HSE06 hybrid DFT gives F on O's site in amorphous InGaZnO4 of low density (4.75 g/cm³) (mean over 4 sites with 1 Ga + 1 Zn around the defect's anion, Fermi level at the conduction band minimum, against ½F2 and ½O2) (remark: a learned potential made the glass; not checked against measurements; some of its traps are shallow in r2SCAN, and may ionise in a larger cell) a formation energy (charge -1) of 0.03 eV.